{"formula": "tetragonal GaSr2BaO4F(112) surface", "sg": "No. 140", "case": "a half-occupied layer of Ga2F2 termination above O, from the bulk band edges", "xc": "hybrid DFT (HSE06)", "EA [eV]": 0.16}
{"formula": "monoclinic magnesium tungsten oxide(001) surface", "sg": "No. 13", "case": "O termination above O, from the bulk band edges", "xc": "DFT (r2SCAN)", "EA [eV]": 4.55}
{"formula": "orthorhombic distrontium silicide(101) surface", "case": "Sr termination above SrSi, from the bulk band edges", "xc": "hybrid DFT (HSE06)", "EA [eV]": 1.75}
{"formula": "orthorhombic manganese silicon nitride(010) surface", "sg": "No. 33", "case": "N termination above MnSi, from the bulk band edges", "xc": "hybrid DFT (HSE06)", "EA [eV]": 1.68}
{"formula": "rhombohedral WTeO6(10-11) surface", "sg": "No. 148", "case": "a half-occupied layer of Te termination above O, from the bulk band edges", "xc": "DFT (r2SCAN)", "EA [eV]": 4.84}
{"formula": "orthorhombic ZnMgLa2S5(010) surface", "sg": "No. 36", "case": "S termination above Mg, from the bulk band edges", "xc": "DFT (r2SCAN)", "EA [eV]": 4.18}
{"formula": "triclinic PtAgF6(10-1) surface", "sg": "No. 2", "case": "a half-occupied layer of F termination above F, from the bulk band edges", "xc": "DFT (r2SCAN)", "EA [eV]": 8.05}
{"formula": "orthorhombic SnBeAsP(010) surface", "sg": "No. 24", "case": "As termination above a half-occupied layer of P and Be2Sn2, from the bulk band edges", "xc": "hybrid DFT (HSE06)", "EA [eV]": 3.92}
{"formula": "monoclinic ZrSe2S(100) surface", "sg": "No. 11", "case": "Se termination above Zr, from the bulk band edges", "xc": "r2SCAN+rVV10", "EA [eV]": 4.71}
{"formula": "orthorhombic CdC10N2H8I2(010) surface", "sg": "No. 65", "case": "H2I termination above 2 H, from the bulk band edges", "xc": "hybrid DFT (HSE06)", "EA [eV]": 3.19}
{"formula": "monoclinic ordered GeTe0.5S0.5(10-1) surface", "sg": "No. 11", "case": "Ge termination above Te, from the bulk band edges", "xc": "DFT (r2SCAN)", "EA [eV]": 3.94}
{"formula": "orthorhombic CuBiLa2S5(001) surface", "sg": "No. 62", "case": "Cu termination above S, from the bulk band edges", "xc": "hybrid DFT (HSE06)", "EA [eV]": 3.81}